When monoclinic ordered ZrI1.25Br0.75 [No. 8] is calculated with HSEsol, the E_f is -1.24 eV/atom.
We ran r²SCAN+U on Cs2Mn3F12 [Cm] and found that its E_f is -2.84 eV/atom.